First-principles data

Zr2PuBa3O9 (No. 164) was studied in r²SCAN+U, where its net magnetic moment μ equals 0.0 μB/atom.

Within r²SCAN+rVV10, Bi3Ba5O (No. 140) is found to have a net magnetic moment μ of 0.0 μB/atom.